DFT results

Within PBEsol, tetragonal InSiTi2 [P4/mmm, tetragonal] is found to have an elastic Debye temperature of 372.8 K.

Within PET-OMat-S (machine-learned potential), tetragonal CuHfZr [P4/mmm, tetragonal] is found to have an elastic Debye temperature of 278.1 K.